CaSn2Te3 [P-3m1] was studied in SOGGA, where its computed band gap Eg equals 0.50 eV. Within HSE12s, the TaMo(100) surface [P4/nmm, No. 129] (8.0 Å slab) is found to have a computed band gap Eg of 0.00 eV. the InGaAsSb(110) surface [P2221, No. 17] (13.0 Å slab) was studied in PBEsol, where its computed band gap Eg equals 0.55 eV. Within HISS, the Ti2FePtSb2(110) surface [I-42d, No. 122] (8.5 Å slab) is found to have a computed band gap Eg of 0.94 eV.